First-principles data

We ran r2SCAN+rVV10 with HSE06 band edges on Si_Ga in HgGa4Sb4Te (R3m, no. 160) (Wyckoff 3a (0, 0, 0.4), at the chemical potential limit that most favors the defect) and found that its formation energy with Fermi level at valence band top (charge +1) is 0.33 eV and its formation energy with Fermi level at valence band top (charge 0) is 0.90 eV. We ran r2SCAN+rVV10 with HSE06 band edges on V_Sr in SrMg2Bi2 (P-3m1, no. 164) (defect formation energy minimized over growth conditions) and found that its formation energy with Fermi level at valence band top (charge 0) is 1.67 eV, its formation energy with Fermi level at valence band top (charge -1) is 1.69 eV and its formation energy with Fermi level at valence band top (charge -2) is 1.78 eV. We ran r2SCAN with HSE06 band edges on Mg_Cu in Sr2CuGaO3S (P4/nmm, no. 129) (defect formation energy minimized over growth conditions) and found that its formation energy with Fermi level at valence band top (charge +1) is 1.24 eV and its formation energy with Fermi level at valence band top (charge 0) is 3.28 eV. When P_i in Ca3Ga2P4 (C2/c, no. 15) (defect formation energy minimized over growth conditions) is calculated with r2SCAN with HSE06 band edges (remark: further charges may be stable), the formation energy with Fermi level at valence band top (charge +1) is 1.27 eV, the formation energy with Fermi level at valence band top (charge 0) is 1.74 eV and the formation energy with Fermi level at valence band top (charge -1) is 2.21 eV. We ran r2SCAN+rVV10 with HSE06 band edges on H_i in Sr3Te2S (I4/mmm, no. 139) (defect formation energy minimized over growth conditions) and found that its formation energy with Fermi level at valence band top (charge +1) is 0.39 eV and its formation energy with Fermi level at valence band top (charge -1) is 3.11 eV. We ran r2SCAN with HSE06 band edges on V_Cl in heidornite (Na2Ca3B5O8(SO4)2(OH)2Cl) (defect formation energy minimized over growth conditions) and found that its formation energy with Fermi level at valence band top (charge +1) is -2.59 eV, its formation energy with Fermi level at valence band top (charge 0) is 3.12 eV and its formation energy with Fermi level at valence band top (charge -1) is 7.42 eV. We ran r2SCAN+rVV10 with HSE06 band edges on V_S in BaPdS2 (Cmcm, no. 63) (defect formation energy minimized over growth conditions) (remark: further charges may be stable) and found that its formation energy with Fermi level at valence band top (charge +1) is 0.89 eV and its formation energy with Fermi level at valence band top (charge 0) is 1.45 eV. We ran r2SCAN with HSE06 band edges on O_i in ordered Hf0.25Zr0.75O2 (I-42m, no. 121) (defect formation energy minimized over growth conditions) (remark: further charges may be stable) and found that its formation energy with Fermi level at valence band top (charge 0) is 3.03 eV and its formation energy with Fermi level at valence band top (charge -2) is 7.49 eV. When H_i in CsSnSe3 (P-1, no. 2) (defect formation energy minimized over growth conditions) is calculated with r2SCAN+rVV10 with HSE06 band edges, the formation energy with Fermi level at valence band top (charge +1) is 0.18 eV, the formation energy with Fermi level at valence band top (charge 0) is 1.98 eV and the formation energy with Fermi level at valence band top (charge -1) is 3.89 eV. When N vacancy in Sr2BN2F (Pnma) (site 4c at 0.32 0.25 0.73, in the growth that favours it most) is calculated with r2SCAN with HSE06 band edges (remark: further charges may be stable), the formation energy with Fermi level at valence band top (charge +1) is -1.87 eV, the formation energy with Fermi level at valence band top (charge -1) is 4.78 eV and the formation energy with Fermi level at valence band top (charge -2) is 8.99 eV. When Zn_Cu in CuMg2InS4 (I-42m, no. 121) (defect formation energy minimized over growth conditions) is calculated with r2SCAN with HSE06 band edges (remark: further charges may be stable), the formation energy with Fermi level at valence band top (charge +1) is -1.21 eV and the formation energy with Fermi level at valence band top (charge -1) is 4.11 eV. We ran r2SCAN with HSE06 band edges on V_Au in SrAu2O4 (I4_1/a, no. 88) (atomic chemical potentials pinned by the products of host decomposition) and found that its formation energy with Fermi level at valence band top (charge +3) is 3.85 eV, its formation energy with Fermi level at valence band top (charge +1) is 3.37 eV, its formation energy with Fermi level at valence band top (charge 0) is 4.27 eV, its formation energy with Fermi level at valence band top (charge -1) is 5.99 eV, its formation energy with Fermi level at valence band top (charge -2) is 8.14 eV and its formation energy with Fermi level at valence band top (charge -3) is 10.74 eV. When Cu vacancy in BiCuPdSe3 (P212121) (in the growth that favours it most) is calculated with r2SCAN with HSE06 band edges, the formation energy with Fermi level at valence band top (charge 0) is 1.07 eV and the formation energy with Fermi level at valence band top (charge -1) is 1.08 eV. We ran r2SCAN with HSE06 band edges on H_i in LaNb7O12 (P2_1/c, no. 14) (defect formation energy minimized over growth conditions) and found that its formation energy with Fermi level at valence band top (charge +1) is -0.51 eV, its formation energy with Fermi level at valence band top (charge 0) is 0.65 eV and its formation energy with Fermi level at valence band top (charge -1) is 1.96 eV. When Mg_Ga in Ga4SiO8 (C2/m, no. 12) (4i, frac. coords. 0.24 0 0.64, growth conditions minimizing the defect's E_form) is calculated with r2SCAN with HSE06 band edges (remark: further charges may be stable), the formation energy with Fermi level at valence band top (charge 0) is 1.59 eV and the formation energy with Fermi level at valence band top (charge -1) is 2.90 eV. When V_Sr in Ba2Sr3As4 (P2_1/c, no. 14) (Wyckoff 2a (0, 0, 0), at the chemical potential limit that most favors the defect) is calculated with r2SCAN+rVV10 with HSE06 band edges (remark: further charges may be stable), the formation energy with Fermi level at valence band top (charge -2) is 2.10 eV. We ran r2SCAN with HSE06 band edges on O_i in La4Bi2O9 (P1, no. 1) (defect formation energy minimized over growth conditions) (remark: further charges may be stable) and found that its formation energy with Fermi level at valence band top (charge -2) is 2.46 eV. When F_O in ilmenite-type zinc metastannate (defect formation energy minimized over growth conditions) is calculated with r2SCAN with HSE06 band edges, the formation energy with Fermi level at valence band top (charge +1) is -2.72 eV and the formation energy with Fermi level at valence band top (charge 0) is 0.62 eV. We ran r2SCAN+rVV10 with HSE06 band edges on Fe_i in galena (lead sulphide) (Fm-3m, no. 225) (defect formation energy minimized over growth conditions) (remark: further charges may be stable) and found that its formation energy with Fermi level at valence band top (charge +3) is 0.55 eV, its formation energy with Fermi level at valence band top (charge +2) is 0.69 eV and its formation energy with Fermi level at valence band top (charge +1) is 1.40 eV. When Mg vacancy in Mg2ZnSeS2 (Cmc21) (in the growth that favours it most) is calculated with r2SCAN with HSE06 band edges, the formation energy with Fermi level at valence band top (charge +4) is 1.43 eV, the formation energy with Fermi level at valence band top (charge +3) is 0.80 eV, the formation energy with Fermi level at valence band top (charge +2) is 0.60 eV, the formation energy with Fermi level at valence band top (charge +1) is 2.14 eV, the formation energy with Fermi level at valence band top (charge 0) is 2.77 eV and the formation energy with Fermi level at valence band top (charge -1) is 3.59 eV. When Bi_i in Ca5Bi3F (I4/mcm, no. 140) (defect formation energy minimized over growth conditions) is calculated with r2SCAN+rVV10 with HSE06 band edges (remark: further charges may be stable), the formation energy with Fermi level at valence band top (charge 0) is 1.95 eV and the formation energy with Fermi level at valence band top (charge -1) is 1.96 eV. We ran r2SCAN with HSE06 band edges on O_i in α-silicon nitride (defect formation energy minimized over growth conditions) and found that its formation energy with Fermi level at valence band top (charge +1) is 4.43 eV, its formation energy with Fermi level at valence band top (charge 0) is 5.43 eV, its formation energy with Fermi level at valence band top (charge -1) is 8.28 eV and its formation energy with Fermi level at valence band top (charge -2) is 10.72 eV. When Mg on Y's site in YAl7N8 (Cm) (in the growth that favours it most) is calculated with r2SCAN with HSE06 band edges (remark: further charges may be stable; Its formation energy is below zero at every Fermi level, so either the crystal takes up this defect in bulk, or a competing phase that would limit it isn't listed), the formation energy with Fermi level at valence band top (charge 0) is -0.21 eV and the formation energy with Fermi level at valence band top (charge -1) is 0.68 eV. When V_Ca in Ca2Sb (I4/mmm, no. 139) (4c site (0, 0.5, 0), most favorable growth conditions for this defect) is calculated with r2SCAN+rVV10 with HSE06 band edges (remark: further charges may be stable), the formation energy with Fermi level at valence band top (charge 0) is 0.92 eV. When V_Sb in Sr3Al3Ge2SbO14 (P321, no. 150) (defect formation energy minimized over growth conditions) is calculated with r2SCAN with HSE06 band edges (remark: further charges may be stable), the formation energy with Fermi level at valence band top (charge -3) is 15.54 eV, the formation energy with Fermi level at valence band top (charge -4) is 18.11 eV and the formation energy with Fermi level at valence band top (charge -5) is 22.39 eV. We ran r2SCAN with HSE06 band edges on Si vacancy in BaSi(PO4)2 (C2/m) (in the growth that favours it most) (remark: further charges may be stable) and found that its formation energy with Fermi level at valence band top (charge -2) is 13.11 eV, its formation energy with Fermi level at valence band top (charge -3) is 15.20 eV and its formation energy with Fermi level at valence band top (charge -4) is 19.65 eV. When interstitial H in Li4WO5 (P-1) (in the growth that favours it most) is calculated with r2SCAN with HSE06 band edges (remark: further charges may be stable), the formation energy with Fermi level at valence band top (charge +1) is -2.21 eV, the formation energy with Fermi level at valence band top (charge 0) is 1.54 eV and the formation energy with Fermi level at valence band top (charge -1) is 7.07 eV. When Cl_i in Sr2(CN2)Cl2 (C2/m, no. 12) (defect formation energy minimized over growth conditions) is calculated with r2SCAN with HSE06 band edges (remark: further charges may be stable), the formation energy with Fermi level at valence band top (charge +1) is 3.88 eV, the formation energy with Fermi level at valence band top (charge 0) is 3.46 eV and the formation energy with Fermi level at valence band top (charge -1) is 4.61 eV. We ran r2SCAN with HSE06 band edges on Cr_Y in Y(SeO3)F (P2_1/m, no. 11) (defect formation energy minimized over growth conditions) and found that its formation energy with Fermi level at valence band top (charge +3) is 1.06 eV, its formation energy with Fermi level at valence band top (charge +2) is 0.34 eV, its formation energy with Fermi level at valence band top (charge +1) is 0.74 eV, its formation energy with Fermi level at valence band top (charge 0) is 1.30 eV, its formation energy with Fermi level at valence band top (charge -1) is 5.14 eV and its formation energy with Fermi level at valence band top (charge -2) is 9.57 eV. When V_Ga in gallium(II) sulfide (R-3m, no. 166) (defect formation energy minimized over growth conditions) is calculated with r2SCAN+rVV10 with HSE06 band edges (remark: further charges may be stable), the formation energy with Fermi level at valence band top (charge +1) is 3.21 eV, the formation energy with Fermi level at valence band top (charge 0) is 2.49 eV, the formation energy with Fermi level at valence band top (charge -1) is 2.59 eV, the formation energy with Fermi level at valence band top (charge -2) is 4.70 eV and the formation energy with Fermi level at valence band top (charge -3) is 6.72 eV. When Tb_Na in Na2Li(NH2)3 (P4_2/m, no. 84) (2a site (0, 0, 0), in equilibrium with the host's decomposition products) is calculated with r2SCAN with HSE06 band edges (remark: further charges may be stable), the formation energy with Fermi level at valence band top (charge +2) is -4.97 eV, the formation energy with Fermi level at valence band top (charge +1) is -1.09 eV and the formation energy with Fermi level at valence band top (charge 0) is 2.87 eV. We ran r2SCAN with HSE06 band edges on V_O in orthorhombic carnegieite NaAlSiO4 (Wyckoff 4a (0.24, 0.35, 0.4), at the chemical potential limit that most favors the defect) (remark: further charges may be stable) and found that its formation energy with Fermi level at valence band top (charge +2) is -3.87 eV, its formation energy with Fermi level at valence band top (charge +1) is -0.90 eV and its formation energy with Fermi level at valence band top (charge 0) is 1.41 eV.